Computed values

formula	symmetry	theory	distance to the next valence band [eV]
RbAgO$_{2}$	Cmcm	r²SCAN	0.00
Ba3GeO	Imma	r2SCAN+rVV10	0.06
CaGeN$_{2}$	I-42d	r²SCAN	0.61
phosphorus oxynitride	P1	r²SCAN	0.12
BaAu2SiSe3S	P1	r2SCAN+rVV10	1.08
ScInS2	R3m	r²SCAN	1.10
IrPSe	Pca2$_{1}$	r²SCAN	0.00
NaSr2TcH6	Fm-3m	r²SCAN	0.00